Simulation summary

- Ta4AuSiC2 (space group P-6m2): TASK density of states N(E) averaged over approximately EF ± 0.4 eV 0.365 states/eV per atom
- ordered Ga0.75Al0.25Se (space group P3m1): PET-MAD-S 1.6+D3(BJ) (machine-learned potential) B0 32 GPa